Simulation summary

YPdAg2 (I4/mmm) by DFT (r2SCAN) -> shortest Ag–Ag distance 2.87 Å, Y–Pd nearest-neighbor distance 2.87 Å
Ga3 La1 Pt2 (Cmcm, no. 63) by DFT (r2SCAN) -> Pt–Ga nearest-neighbor distance 2.51 Å, shortest Ga–Ga distance 2.52 Å, La–Ga nearest-neighbor distance 3.21 Å